formula; system; theory; remark; result
otherwise clean Ge(111)-(2×2) with adatoms; reaction F* + H* → HF(g) (recombinative desorption) at an adatom and the nearest rest atom (Ge-F and Ge-H), 1.66 nm² cell; HSE06-D3(BJ)//r²SCAN+rVV10; r2SCAN+rVV10 missed its lab check on barriers; "activation energy barrier (E_a) 1.46 eV; ΔE‡_rev (adsorbed products) 0.66 eV"
otherwise H-covered Si(001)-2×1; reaction Br* + H* → HBr(g) (recombinative desorption) at facing atoms of two dimer rows (Si-Br and Si-H), 2.36 nm² cell; rev-vdW-DF2//r²SCAN+rVV10; "r2SCAN+rVV10 missed its lab check on barriers; no saddle was found"; reaction barrier 3.26 eV